Computed values

crystal, case, method, mean bond length ⟨d(As–host)⟩ for As at a site in the 6th atomic layer [Å], mean length of the As atom's bonds to the host (in the ninth atomic layer) [Å], "mean length of the As atom's bonds to the host (in the top atomic layer, without that site's Cl) [Å]"
Si(001)-(2×1)-Cl surface, "neutral As atom on Si's site, slab model with a 2.36 nm² lateral cell", r2SCAN+rVV10, 2.42, 2.42, 2.43